Simulation summary

## monoclinic ZrO₂ (P2₁/c, No. 14), Mo atom occupying a Zr lattice site (Mo_Zr), net spin 0 μB at charge +2 and 1 μB at charge +1
r2SCAN results
remark: the host also self-traps holes; such energies were too low in their lab check
vertical emission energy for radiative hole capture at charge state +1: 0.81 eV
vertical excitation energy from the VBM to the defect level, initial charge state +2: 2.46 eV

## O_1 on clean GaN(10-10)
rev-vdW-DF2 results
remark: not checked against measurements
adsorption energy relative to the free atom (negative = bound): -3.528 eV

## dried amorphous SiO₂ substrate with exposed, strained silicon sites and 1.4 × 10¹⁴ free OH groups per cm², C atom (bonded to H, 2 C and N; one of 2 alike) of intact adsorbed SiH3(NiPr2), coverage 0.69 per nm²
PBEsol ΔSCF on r2SCAN+rVV10 geometries results
remark: its lab check passed, but had no case like this; one small patch, and a learned potential made the glass; the surface is metastable, as it has a lower form; at best metastable, as a reacted form is lower
C 1s core ionization energy (relative to the vacuum level of the surface with no adsorbate, calibrated using one experimental peak): 291.88 eV

## in-plane H diffusion at the Rh(111)/TiN(111) coincidence interface (Ti-terminated TiN), matched at 16:13 surface cells, rotated by 13.9°, TiN strained by -0.4% and -0.4%
RPBE results
remark: the same calculation in r2SCAN missed its lab check; an idealized interface
relative energy of substitutional H, referenced to the most stable H state there: 1.20 eV
interstitial H energy relative to the most stable H site there: 0.00 eV

## Sc₃Cu₄Si₄ (Immm, No. 71), r2SCAN structure, axes a < b < c
HSE06 results
G/A (ballistic) across (111): 0.305 ×10¹⁵ S/m²

## Sc(cyclo[CCHCHCHCH]) adsorbed on Al/Sc-terminated Al3Sc(111)
RPBE//rev-vdW-DF2 results
remark: the same calculation in rev-vdW-DF2 missed its lab check
formation energy referenced to solid Sc and gas-phase CH₄ and H₂: 5.50 eV

## the intermediate in the aqueous cleavage of the Si-Cl bond of Si(SiH3)3-Cl (a cluster model of silicon after a halogen's etch) by water (helped by H3PO4), 3 further explicit waters, etchant at 1 mol/L, associative path; at this point: adduct
B3LYP-D4/C-PCM results
distance between the central Si and the leaving Cl: 2.543 Å
length of the new Si-O bond: 1.935 Å
∠(new ligand–central atom–leaving group): 177 degrees

## am-InGaZnO₄, Ga atom (bonded to 4 O; 2.50 Å from the defect) at interstitial H (charge -1; as a hydroxyl; nearest metals Ga at 2.5 Å, In at 2.7 Å, In at 2.9 Å, In at 2.9 Å and Zn at 3.0 Å)
HSE06 on r2SCAN geometries results
remark: such values missed their lab check; a learned potential made the glass; it may ionize in a larger cell; metals trap two of the electrons, and in HSE06 such forms are almost never as stable as charge +1; includes a lasting rearrangement of the glass
nuclear quadrupole coupling constant C_Q of ⁷¹Ga: -23.9 MHz

## gaseous GaEt, name: ethylgallium
ωB97X-D3(BJ) results
zero-point energy correction: 1.722 eV
lowest harmonic frequency: 134 1/cm
maximum harmonic vibrational wavenumber: 3097 1/cm

## wurtzite AlN co-doped with Sr (8.33% of cation sites) and Sn (8.33% of cation sites), stress-free, one quasi-random Al40Sr4Sn4N48 cell, single domain
PBEsol results
remark: not checked against measurements
elastic stiffness C11: 302 GPa
elastic stiffness C12: 123 GPa
elastic stiffness C13: 105 GPa
elastic stiffness C33: 292 GPa
elastic stiffness C44: 87 GPa

## polar dissociation of an isolated HfBr₃ molecule to HfBr₂⁺ and Br⁻ by electron impact
ωB97M-V//ωB97X-D3(BJ) results
remark: not checked against measurements
thermochemical onset at 0 K: 8.62 eV

## wurtzite AlN (P63mc), vacancy of Al, charge -2, spin 1/2, about Cs symmetry, nucleus: Al with 4 N at 1.80 to 1.93 Å, 3.76 Å from the atom with the most spin, mean of 4 alike
HSE06 results
remark: the isotropic part lacks core polarization
isotropic ²⁷Al HFCC: -1.28 MHz
²⁷Al dipolar hyperfine coupling b (A_∥ = a_iso + 2b): 0.33 MHz

## SiMe3Cl adsorbed on hydroxylated monoclinic HfO2(-111), with 2.3 terminal OH, 2.3 bridging OH and 2.3 H2O per nm², coverage 0.76 per nm², intact
r2SCAN+rVV10 results
remark: not checked against measurements
adsorption energy (negative if bound): -0.68 eV

## amorphous InGaZnO_x (In/Ga/Zn molar ratio 1/1/2), In atom (bonded to 5 O; to 6 O without the defect; 3.81 Å from the defect) at interstitial H (charge -1; as H on metal; nearest metals Zn at 1.7 Å, In at 1.9 Å, Zn at 2.7 Å, Ga at 2.9 Å and Zn at 3.4 Å)
r2SCAN results
remark: not checked against measurements; a learned potential made the glass; usually not the lowest form at this charge; includes a lasting rearrangement of the glass; without the cell's charged background, about 0.2 eV higher per unit of positive charge; with the core hole its sign may differ
initial-state chemical shift of the In 1s binding energy from its mean in the defect-free film: 0.03 eV
In 1s binding energy shift without final-state effects, relative to the same atom in the absence of the defect: 0.06 eV

## dimerized Si(100)-(2×1) surface saturated with one H atom per dimer atom, reaction Si-H* + MoO2Br2 → Si-Br* + MoHO2Br, 1.18 nm² cell, gas at 10 Pa
transition-state theory on rev-vdW-DF2//r2SCAN+rVV10 results
remark: this method missed its lab check on sticking probabilities; with estimated vibrations
lg(r_net / s⁻¹) per site, competing pathways excluded, T = 150 °C: -8.3
lg(r_net / s⁻¹) per site, competing pathways excluded, T = 250 °C: -6.9
lg(r_net / s⁻¹) per site, competing pathways excluded, T = 350 °C: -6.0
lg(r_net / s⁻¹) per site, competing pathways excluded, T = 450 °C: -5.3

## isolated neutral Be–In atom pair, lowest electronic state found, spin-unrestricted
scalar-relativistic r2SCAN results
⟨S²⟩ at 0.9 Å: 3.75
⟨S²⟩ at 1 Å: 3.75
⟨S²⟩ at 1.1 Å: 3.75
⟨S²⟩ at 1.2 Å: 3.75
⟨S²⟩ at 1.3 Å: 3.76
⟨S²⟩ at 1.4 Å: 3.76

## gaseous RhHCl2⁺, quartet, rearranged, cation of: dichlorohydridorhodium
ωB97X-D3(BJ) results
harmonic vibrational frequency of mode 1 of 6 (ascending order): 28 1/cm
harmonic vibrational frequency of mode 2 of 6 (ascending order): 93 1/cm
harmonic vibrational frequency of mode 3 of 6 (ascending order): 231 1/cm
harmonic vibrational frequency of mode 4 of 6 (ascending order): 447 1/cm
harmonic vibrational frequency of mode 5 of 6 (ascending order): 552 1/cm
harmonic vibrational frequency of mode 6 of 6 (ascending order): 2907 1/cm

## amorphous In-Ga-Zn oxide (In:Ga:Zn = 1:1:4), In atom (with a share of the trapped electrons; neighbours O at 2.07, 2.09 and 2.27 Å; nearest metal Zn at 2.45 Å; 4.27 Å from the defect) at interstitial H (charge -1; as a hydroxyl; nearest metals Ga at 2.5 Å, Zn at 2.6 Å, Zn at 2.6 Å, In at 2.6 Å and Zn at 2.7 Å)
r2SCAN results
remark: such values missed their lab check, which had only other elements; a learned potential made the glass; it may ionize in a larger cell; metals trap two of the electrons, and in HSE06 such forms are almost never as stable as charge +1
¹¹⁵In nuclear quadrupole coupling constant (C_Q): -469 MHz
η_Q: 0.68

## zinc-blende SiGe, F-H pair (Fᵢ–Hᵢ), an ordered alloy, charge 0, atom: Ge with 1 H at 1.59 Å and 3 Si at 2.38 Å, 1.6 Å from the defect
PBEsol ΔSCF on r2SCAN geometries results
remark: such values missed their lab check; one k-point can split like atoms by about 0.3 eV
E_B(Ge 2p) − E_B(Ge 2p, perfect crystal): 0.30 eV

## the reaction Rh(CH2CHCH2)3* → Rh(CH2CHCH2)2(CH2CHCH)* + H* on Rh(211)
r2SCAN+rVV10//rev-vdW-DF2 results
remark: this method puts whole depositions too far uphill; the slab's lower magnetic state isn't used
surface reaction energy ΔE, each adsorbate in its own cell: -0.64 eV

## BHCl₂ on the (321) surface of molybdenum
detailed balance with unit sticking on rev-vdW-DF2 results
remark: this method missed its lab check on binding energies; some starts fell apart, so it may be short-lived
desorption rate constant at 200 °C, log10(k/s⁻¹): -9.1
desorption rate constant at 300 °C, log10(k/s⁻¹): -4.6
desorption rate constant at 400 °C, log10(k/s⁻¹): -1.4

## molybdenum substituted for silicon at the (011) twin boundary in C54-structured TiSi₂, most stable site, one solute atom per 1.13 nm², with a the shortest axis and c the longest
r2SCAN results
shortest Mo-Si distance from the solute: 2.45 Å
shortest Mo-Ti distance from the solute: 2.55 Å
net Bader charge of the Mo solute: -0.16 e
Voronoi atomic volume of segregated Mo: 14.3 Å^3

## AlN (wurtzite), Sc content 27.1% of cation sites, (0001) film at 0% biaxial strain, one quasi-random Al35Sc13N48 cell, uniform polarization reversal through the layered hexagonal structure
LDA results
remark: the same calculation in r2SCAN+rVV10 missed its lab check; real films switch at far lower fields
intrinsic switching field from the maximum slope of the energy path, forward: 22.9 MV/cm
intrinsic coercive field from the maximum slope of the switching path, backward: 22.6 MV/cm

## elementary step *HCl → *Cl + *H on Cu(111)
harmonic transition-state theory on rev-vdW-DF2 results
remark: this method missed its lab check on barriers
log10(k_f/s⁻¹) at 200 °C: 10.5
log10(k_f/s⁻¹) at 300 °C: 10.8
log10(k_f/s⁻¹) at 400 °C: 10.9
log10 of the reverse reaction rate per site in s⁻¹ at unit coverages and 300 °C: 2.9
base-10 logarithm of the reactive sticking coefficient at 300 °C: -1.2

## HfSi (Pnma), 0.2 at.% excess Si
RPBE + transition-state theory with r2SCAN vibrations results
remark: the same calculation in r2SCAN missed its lab check on diffusion in compounds; a lower path may exist
activation energy for net-transport (non-tracer) diffusion of whole formula units along the b axis at 300 °C: 3.82 eV
common logarithm of the b-axis net-transport diffusivity (not the tracer value) of whole formula units in cm²/s at 100 °C: -54.0
common logarithm of the b-axis net-transport diffusivity (not the tracer value) of whole formula units in cm²/s at 300 °C: -36.3
common logarithm of the b-axis net-transport diffusivity (not the tracer value) of whole formula units in cm²/s at 400 °C: -31.2

## amorphous SiO2 with one OH group to six Si (modelled as Si36O75H6), reaction Si-OH + HF → Si-F + H2O of one molecule with one Si-OH bond, at one 1.61 Å bond picked as typical, with the attacked Si bonded to 4 O, and the leaving O to 1 H and 1 Si at an angle of 124° to the bond
r2SCAN+rVV10 results
remark: not checked against measurements; the glass is a bond-switching model
initial-state energy (molecule next to the bond) referenced to the free gas and the bare glass: -0.68 eV

## surface-hydroxylated (0001) α-Al₂O₃ (areal density of bridging OH = 15.3 nm⁻²), Cl atom (in Cl3Ti; bonded to Ti; accepting an H bond from O; Cl-Ti 2.27 Å; one of 2 alike) of the adsorbed product of the step O-H* + TiCl4 → O-TiCl3* + HCl, coverage 0.73 per nm²
r2SCAN+rVV10 results
remark: the product may have lower forms
H-bond distance as acceptor, measured to the H on the donor O: 2.32 Å
height relative to the topmost heavy atom of the surface before adsorption: 2.7 Å

## the gas-phase dissociative electron attachment e⁻ + AlHPh → AlPh + H⁻
PBE0-D3(BJ)//ωB97X-D3(BJ) results
remark: not checked against measurements
thermochemical onset at 0 K: 1.42 eV

## an isolated pair of neutral N and Ca atoms, lowest electronic state found, head-on collision, by centre-of-mass energy
scalar-relativistic Hartree-Fock results
remark: not checked against measurements; the basis may hold a barely bound electron too tightly
distance of closest approach at 300 eV: 0.547 Å

## gaseous PEt3⁺, doublet, cation of: triethylphosphine
ωB97X-D3(BJ) results
net atomic charge of phosphorus in the Hirshfeld scheme: 0.45 e
Hirshfeld group charge per CH2CH3 unit: 0.18 e
unpaired spin population on phosphorus from Hirshfeld analysis: 0.71
Hirshfeld spin population on each ethyl ligand: 0.1

## an extra In atom in silicon-rich hydrogenated amorphous silicon nitride (SiN:H) with 13% H, charge 0, mean over cells' lowest sites
r2SCAN results
remark: this method missed its lab check; the glass is a bond-switching model; charge or spin leaves the guest in some cells
nearest-neighbour distance from In: 2.65 Å

## Ti(C₂H₅)I₃ adsorbate on Al₃Ti(110), Al-terminated
rev-vdW-DF2 results
net adsorbate charge (Bader partitioning of the electron density): -1.48 e
work function shift on adsorption at 1 adsorbate per 1.4 nm²: 0.05 eV
harmonic ν_max of the adsorbate: 2997 1/cm